First-principles data

We ran HISS on AlGa4ScP6 (space group #156) (remark: doubtful: the cell is unstable against strain in DFT) and found that its Voigt–Reuss–Hill shear modulus is 17.55 GPa, its Young's modulus (Voigt–Reuss–Hill average) is 49.43 GPa, its elastic tensor component C11 is 160.1 GPa, its elastic tensor component C12 is 56.92 GPa, its elastic tensor component C13 is 47.45 GPa and its elastic tensor component C33 is 185.8 GPa.
We ran WC on Ge2C (space group #119) and found that its density of states N(E) averaged over approximately E_F ± 0.4 eV is 0.082 states/eV per atom.
When Zn2MgS2Te (space group #44) is calculated with DFT-r2SCAN, the electron effective mass m* is 0.20 m0.
When PbCd3Se4 (space group #160) is calculated with DFT (LDA) (remark: without LO-TO splitting), the highest Γ-point phonon frequency is 199 cm-1.
When In2CuAgTe4 (space group #121) (+2% biaxial strain in the (001) plane, other dimensions held) is calculated with DFT (LDA), the ΔE vs. the undeformed cell is 8.656 meV atom⁻¹ and the mean in-plane stress σ_∥ (positive = tensile) is 2.150 GPa.
When ZrTiSi2O8 (space group I-4m2) is calculated with HSEsol, the calculated band gap E_g is 4.34 eV.
When Li2O (space group #136) (-0.75% uniaxial strain along [100]) is calculated with HSE12s, the calculated band gap E_g is 5.50 eV. When unstrained Li2O (Fm-3m) is measured, the band gap is 8.0 eV (single crystal).
When Co2WTa3 (space group #42) (+1.5% biaxial strain in the (001) plane) is calculated with DFT-r2SCAN, the unit cell dimension a is 4.976 Å, the lattice constant b is 8.731 Å, the lattice constant c is 8.372 Å, the calculated density is 15.42 g/cm^3, the mean nearest-neighbour (NN) spacing is 2.555 Å and the shortest W–neighbor distance in the first coordination shell is 2.613 Å.
When Zn2Hg3Se2Te3 (space group #160) is calculated with PET-OMat-S (machine-learned potential), the V/N is 31.5 A^3/atom.
When Co2SiGe2 (space group #164) is calculated with SevenNet-l3i5 (machine-learned potential) (remark: without LO-TO splitting), the highest Γ-point phonon frequency is 311 cm-1.
When tetragonal PtS (-1.6% biaxial strain in the (110) plane) is calculated with PET-OMat-S (machine-learned potential) (remark: without LO-TO splitting), the highest Γ-point phonon frequency is 463 cm-1.
When Nb2ZrCN2 (space group #139) is calculated with MACE-MPA-0 (machine-learned potential), the elastic tensor component C44 is 8.10 GPa, the Poisson's ratio (Voigt–Reuss–Hill average) is 0.405, the speed of sound (longitudinal, polycrystalline) is 7.005 km s⁻¹, the transverse acoustic velocity v_T in polycrystalline form is 2.796 km s⁻¹ and the Debye temperature from elastic constants is 415.9 K.
We ran SevenNet-l3i5 (machine-learned potential) on Ag3CuTi2 (space group #187) (-1.5% biaxial strain in the (11-20) plane) and found that its V/N is 16.1 A^3/atom.
When Ga2MgGeN4 (space group #82) is calculated with DFT-PBEsol, the V/N is 11.5 A^3/atom.
We ran DFT (LDA) on CrNb5 (space group #65) (-3.6% biaxial strain in the (010) plane) and found that its calculated band gap E_g is 0.00 eV.
We ran DFT-PBEsol on Sn2Ge2S3Se (space group #8) (+2% biaxial strain in the (001) plane) and found that its V/N is 23.0 A^3/atom.